First-principles data

At the HSE06@PBE level, neutral antisite magnesium on the zinc sublattice (next to 1 S and 3 Se) in Mg<sub>2</sub>Zn<sub>2</sub>S<sub>3</sub>Se (space group #156) (32-atom supercell) shows a calculated width of the largest electronic gap close to E<sub>F</sub> of 3.116 eV and a calculated ε(lowest unoccupied) − ε(highest occupied) of 3.116 eV.
When Tc (P63/mmc) is measured, the work function is 4.58 eV (polycrystal). At the revPBE level, the (0001) surface of hcp Tc (space group P63/mmc) (8.8 Å film) shows an E<sub>vac</sub> − E<sub>F</sub> of 4.6 eV.